DFT results

Ra₂SiO₄ (space group P-3m1) | r2SCAN | magnetization M: 0.00 Bohr magnetons per atom
cubic silicon pyrophosphate (space group Pa-3) | HSE06 | calculated smallest valence-to-conduction band separation at the same k-point: 7.94 eV